Simulation summary

ωB97M-V//ωB97X-D3(BJ) run on gas-phase dissociative electron attachment e⁻ + GaMe2(OAc) → GaMe2 + OAc⁻ (remark: not checked against measurements) finished: thermodynamic threshold energy at 0 K = 1.84 eV
ωB97M-V//ωB97X-D3(BJ) run on gas-phase dissociative ionization e⁻ + GaEt2Cl → GaEtCl + C2H5⁺ + 2 e⁻ (remark: not checked against measurements) finished: thermodynamic threshold energy at 0 K = 10.93 eV
B2GP-PLYP-D3(BJ)//ωB97X-D3(BJ) run on gas-phase dissociative electron attachment e⁻ + GeH(NMe2) → Ge(NMe2) + H⁻ (remark: not checked against measurements) finished: thermodynamic threshold energy at 0 K = 2.36 eV
B2GP-PLYP-D3(BJ)//ωB97X-D3(BJ) run on e + CI4 → I + CI3+ + 2e (dissociative ionization, gas phase) (remark: this method's mean absolute error is over its lab check's limit) finished: thermodynamic threshold energy at 0 K = 9.01 eV
r2SCAN-D4//ωB97X-D3(BJ) run on Cl⁻ production by DEA to gas-phase Mg(CF3)Cl with Mg(CF3) as the neutral fragment (remark: not checked against measurements) finished: thermodynamic threshold energy at 0 K = 1.10 eV
B2GP-PLYP-D3(BJ)//ωB97X-D3(BJ) run on gas-phase ion-pair formation e⁻ + Rh(hfac)(CO) → Rh(CO)⁺ + hfac⁻ + e⁻, hfac: hexafluoroacetylacetonato (remark: not checked against measurements) finished: thermodynamic threshold energy at 0 K = 7.58 eV
PBE0-D3(BJ)//ωB97X-D3(BJ) run on the gas-phase dissociative ionization e⁻ + HfCl(OMe) → Hf(OMe)⁺ + Cl + 2 e⁻ (remark: not checked against measurements; the spin-orbit correction may lower a closed shell slightly too much) finished: thermodynamic threshold energy at 0 K = 11.25 eV
PBE0-D3(BJ)//ωB97X-D3(BJ) run on Cl⁻ + GeCl(OH)2⁺ ion-pair channel of gas-phase GeCl2(OH)2 under electron impact (remark: not checked against measurements) finished: thermodynamic threshold energy at 0 K = 8.42 eV
ωB97M-V//ωB97X-D3(BJ) run on gas-phase dissociative electron attachment e⁻ + InH(NMe2)2 → In(NMe2)2 + H⁻ (remark: not checked against measurements) finished: thermodynamic threshold energy at 0 K = 2.26 eV
ωB97M-V//ωB97X-D3(BJ) run on gas-phase dissociative electron attachment e⁻ + RhMeF → RhF⁻ + CH3 (remark: not checked against measurements; a ground state's spin is unsure) finished: thermodynamic threshold energy at 0 K = 1.01 eV
PBE0-D3(BJ)//ωB97X-D3(BJ) run on gas-phase dissociative ionization e⁻ + HNiPr2 → NHiPr + iPr⁺ + 2 e⁻, parent molecule: diisopropylamine finished: thermodynamic threshold energy at 0 K = 10.61 eV
CCSD(T)//ωB97X-D3(BJ) run on electron-capture-induced dissociation of vapor-phase Ir(N2) into N2 and Ir⁻ (remark: not checked against measurements) finished: thermodynamic threshold energy at 0 K = -0.74 eV